Computed values

Task: estimate the PET-MAD-S 1.6 (machine-learned potential) result for rhombohedral AgNaSn$_{2}$Cl$_{6}$ (R3).
Answer: enthalpy of formation -1.23 eV atom⁻¹

Q: What does LDA give for cubic TiCu$_{2}$Al (Fm$\bar{3}$m)?
A: The enthalpy of formation is -0.34 eV atom⁻¹.

Q: What does r²SCAN give for orthorhombic GeZr$_{2}$TiO$_{8}$ (Cmm2)?
A: The enthalpy of formation is -3.07 eV atom⁻¹.

Task: estimate the SevenNet-l3i5 (machine-learned potential) result for tetragonal sodium zinc arsenate (NaZnAsO$_{4}$) (I$\bar{4}$).
Answer: enthalpy of formation -1.51 eV atom⁻¹

Task: estimate the RPA@r2SCAN result for monoclinic In$_{2}$C$_{3}$ (C2/m).
Answer: enthalpy of formation 0.81 eV atom⁻¹

As measured, KNO2 (phase not stated) has a formation enthalpy of -88.5 kcal/mol, or -0.959 eV/atom (298 K).
Q: What does SevenNet-0 (machine-learned potential) give for orthorhombic potassium nitrite (KNO$_{2}$) (Imm2)?
A: The enthalpy of formation is -1.00 eV atom⁻¹.

Task: estimate the optB88-vdW result for rhombohedral Li$_{2}$TeI$_{6}$ (R$\bar{3}$).
Answer: enthalpy of formation -1.02 eV atom⁻¹

Task: estimate the HSE06 result for cubic NbRuCu$_{4}$ (F$\bar{4}$3m).
Answer: enthalpy of formation 0.04 eV atom⁻¹

Task: estimate the BEEF-vdW result for hexagonal Nb$_{4}$InAlC$_{2}$ (P$\bar{6}$m2).
Answer: enthalpy of formation -0.50 eV atom⁻¹

Task: estimate the r2SCAN+D3(BJ) result for orthorhombic Rh$_{2}$CdCu$_{3}$ (Cmmm).
Answer: enthalpy of formation 0.05 eV atom⁻¹

Q: What does LAK give for cubic MgNbCuNi (F$\bar{4}$3m)?
A: The enthalpy of formation is -0.02 eV atom⁻¹.

Task: estimate the r2SCAN+rVV10 result for NiAuIn4 (P4/mmm).
Answer: enthalpy of formation -0.25 eV atom⁻¹

Task: estimate the PBEsol result for orthorhombic MgZn$_{2}$S$_{2}$Te (Imm2).
Answer: enthalpy of formation -0.78 eV atom⁻¹

Task: estimate the HSE06 result for MgSc2Au (Fm-3m).
Answer: enthalpy of formation -0.46 eV atom⁻¹

Q: What does r²SCAN give for monoclinic Cs$_{2}$GeS$_{3}$ (C2/m)?
A: The enthalpy of formation is -1.17 eV atom⁻¹.

Task: estimate the r²SCAN result for LaPt2ZnSi2 (P-3m1).
Answer: enthalpy of formation -0.89 eV atom⁻¹